Calculated properties

With optB88-vdW//rev-vdW-DF2, we obtain for SiH3CH3 adsorbed on Ru/Si-terminated CsCl-type RuSi(110) precovered with 8.2 CH3 per nm² (0.97 nm² cell) (remark: the same calculation in rev-vdW-DF2 missed its lab check on clean surfaces; the surface itself rearranges; the layer rearranges into a higher form than its reference, and a lower one may exist) an E_ads (negative if bound) of -0.30 eV.